DFT results

amorphous Nb67Ti25W8 oxide by r²SCAN with HSE06's shift (remark: a learned potential made the glass) → calculated Tauc gap 4.07 eV, refractive index at 633 nm 2.242
amorphous Hf0.57Sc0.43O1.78 by r²SCAN with HSE06's shift (remark: a learned potential made the glass) → calculated Tauc gap 5.38 eV, refractive index at 633 nm 2.102